First-principles data

With HSE06, we obtain for MgY3C in Pm-3m (+3% uniaxial strain along [110], other dimensions held) a near-Fermi-level density of states (DOS, window half-width ≈ 0.2 eV) of 0.905 states/eV per atom, a strain energy of 9.100 meV atom⁻¹ and a uniaxial stress (tension positive) of 3.808 GPa. Calculations on AuCuIn₄ in #123 (+1% biaxial strain parallel to (110)) with OFR2 yield a near-Fermi-level density of states (DOS, window half-width ≈ 0.2 eV) of 0.338 states/eV per atom, a strain energy of 1.016 meV atom⁻¹ and a mean in-plane stress (negative in compression) of 1.015 GPa. Calculations on YNi2GeP in I4mm with r2SCAN yield a near-Fermi-level density of states (DOS, window half-width ≈ 0.2 eV) of 0.430 states/eV per atom. With PBEsol+SOC, we obtain for PdNi2AgCu2 in Cmmm a near-Fermi-level density of states (DOS, window half-width ≈ 0.2 eV) of 1.065 states/eV per atom, a largest atomic spin magnetic moment of 0.349 μ_B and a largest magnitude of the atomic orbital moment μL of 0.040 μ_B. Calculations on AgBa₂CPd in #123 with SOGGA yield a near-Fermi-level density of states (DOS, window half-width ≈ 0.2 eV) of 0.503 states/eV per atom. With PBEsol+D3(BJ), we obtain for dicopper tin trisulfide (Cu₂SnS₃) in #44 (+1% biaxial strain parallel to (001)) a near-Fermi-level density of states (DOS, window half-width ≈ 0.2 eV) of 0.070 states/eV per atom. With LDA+SOC, we obtain for Pt₂S₃Te in #156 (+3% biaxial strain parallel to (0001)) a near-Fermi-level density of states (DOS, window half-width ≈ 0.2 eV) of 0.302 states/eV per atom. Calculations on Al₂CuRu₃ in #123 with optB86b-vdW yield a near-Fermi-level density of states (DOS, window half-width ≈ 0.2 eV) of 1.140 states/eV per atom. Calculations on AlZn3 in R-3m with LDA+SOC yield a near-Fermi-level density of states (DOS, window half-width ≈ 0.2 eV) of 0.290 states/eV per atom and a mean carrier speed at the Fermi energy of 13.80 10⁵ m/s. With rVV10, we obtain for NiRh₄ in #71 a near-Fermi-level density of states (DOS, window half-width ≈ 0.2 eV) of 1.540 states/eV per atom. With HSE06, we obtain for FeV₃ in #223 a near-Fermi-level density of states (DOS, window half-width ≈ 0.2 eV) of 0.552 states/eV per atom. Calculations on Li₃Ru in #194 with HSE03 yield a near-Fermi-level density of states (DOS, window half-width ≈ 0.2 eV) of 0.523 states/eV per atom, a spin polarisation near the Fermi level of -65.37 % and a largest atomic spin magnetic moment of 1.487 μ_B. With PBEsol, we obtain for Cu₃Ni₃Sn₂ in #69 (-3% biaxial strain parallel to (100)) a near-Fermi-level density of states (DOS, window half-width ≈ 0.2 eV) of 0.506 states/eV per atom, a strain energy of 13.84 meV atom⁻¹ and a mean in-plane stress (negative in compression) of -6.308 GPa. With PBEsol, we obtain for NbRu₂Ta₂W in #65 (uniaxial strain ∥ [001]: -1.5%) a near-Fermi-level density of states (DOS, window half-width ≈ 0.2 eV) of 0.720 states/eV per atom, a strain energy of 2.669 meV atom⁻¹ and a uniaxial stress (tension positive) of -3.551 GPa. Calculations on Ba2RhPd in R3m (+0.75% uniaxial strain along [1-100]) with r²SCAN+rVV10 yield a near-Fermi-level density of states (DOS, window half-width ≈ 0.2 eV) of 0.562 states/eV per atom, a mean carrier speed at the Fermi energy of 2.990 10⁵ m/s, a strain energy of 0.317 meV atom⁻¹ and a uniaxial stress (tension positive) of 0.351 GPa. With N12, we obtain for In4PbS3 in I4/mmm a near-Fermi-level density of states (DOS, window half-width ≈ 0.2 eV) of 0.277 states/eV per atom. With mBEEF, we obtain for Mg₂Si₂Y in #123 (+1.6% (001) biaxial strain, out-of-plane dimension fixed) a near-Fermi-level density of states (DOS, window half-width ≈ 0.2 eV) of 0.290 states/eV per atom, a strain energy of 5.430 meV atom⁻¹ and a mean in-plane stress (negative in compression) of 2.768 GPa. Calculations on TiNb2Ga in P42/mmc with HSEsol yield a near-Fermi-level density of states (DOS, window half-width ≈ 0.2 eV) of 0.828 states/eV per atom. With LDA+SOC, we obtain for BaHfAu2Ga2 in P-6m2 a near-Fermi-level density of states (DOS, window half-width ≈ 0.2 eV) of 0.512 states/eV per atom. Calculations on Hf3TaC2N2 in P4/mmm with WC+SOC yield a near-Fermi-level density of states (DOS, window half-width ≈ 0.2 eV) of 0.291 states/eV per atom. With optPBE-vdW, we obtain for manganese aluminum (MnAl) in #221 (-0.8% biaxial strain parallel to (110)) a near-Fermi-level density of states (DOS, window half-width ≈ 0.2 eV) of 1.083 states/eV per atom, a mean carrier speed at the Fermi energy of 2.541 10⁵ m/s, a spin polarisation near the Fermi level of -82.90 %, a largest atomic spin magnetic moment of 1.842 μ_B and a mean in-plane stress (negative in compression) of -2.080 GPa. As measured, unstrained MnAl (τ, P4/mmm) has an ordered moment of 1.94 μB (for Mn). Calculations on HfN₂V in #59 (cell parameters taken from HfTiN₂) with OFR2 yield a near-Fermi-level density of states (DOS, window half-width ≈ 0.2 eV) of 0.592 states/eV per atom. With TM, we obtain for FeGaMnPd in #216 a near-Fermi-level density of states (DOS, window half-width ≈ 0.2 eV) of 0.590 states/eV per atom, a mean carrier speed at the Fermi energy of 1.945 10⁵ m/s, a spin polarisation near the Fermi level of 67.47 % and a largest atomic spin magnetic moment of 3.118 μ_B. Calculations on CuAl2-type Ta2Ni in I4/mcm with HSE06 yield a near-Fermi-level density of states (DOS, window half-width ≈ 0.2 eV) of 0.671 states/eV per atom. Calculations on B₄MoSi in #71 with BEEF-vdW yield a near-Fermi-level density of states (DOS, window half-width ≈ 0.2 eV) of 0.262 states/eV per atom. With rVV10, we obtain for Hf₃S₂SeTe₃ in #146 (-3% (0001) biaxial strain, out-of-plane dimension fixed) a near-Fermi-level density of states (DOS, window half-width ≈ 0.2 eV) of 0.303 states/eV per atom, a strain energy of 18.67 meV atom⁻¹ and a mean in-plane stress (negative in compression) of -3.806 GPa. With SCAN+rVV10, we obtain for D022 niobium trialuminide in #139 (-2.4% (110) biaxial strain, out-of-plane dimension fixed) a near-Fermi-level density of states (DOS, window half-width ≈ 0.2 eV) of 0.136 states/eV per atom, a strain energy of 21.69 meV atom⁻¹ and a mean in-plane stress (negative in compression) of -9.666 GPa. Calculations on La₂N in #123 with HSE06 yield a near-Fermi-level density of states (DOS, window half-width ≈ 0.2 eV) of 0.647 states/eV per atom and a mean carrier speed at the Fermi energy of 5.128 10⁵ m/s. Calculations on GeSi₃V₃W in #6 with HSE06 yield a near-Fermi-level density of states (DOS, window half-width ≈ 0.2 eV) of 0.451 states/eV per atom. Calculations on MnPbTi in #194 with vdW-DF (remark: doubtful) yield a near-Fermi-level density of states (DOS, window half-width ≈ 0.2 eV) of 0.882 states/eV per atom, a spin polarisation near the Fermi level of -11.54 % and a largest atomic spin magnetic moment of 3.415 μ_B. Calculations on Ni3Ge in P63/mmc with r²SCAN+rVV10 yield a near-Fermi-level density of states (DOS, window half-width ≈ 0.2 eV) of 0.658 states/eV per atom. With r²SCAN+SOC, we obtain for Sc₂Te in #139 (+3% (001) biaxial strain, out-of-plane dimension fixed) a near-Fermi-level density of states (DOS, window half-width ≈ 0.2 eV) of 1.021 states/eV per atom, a strain energy of 19.88 meV atom⁻¹ and a mean in-plane stress (negative in compression) of 4.388 GPa.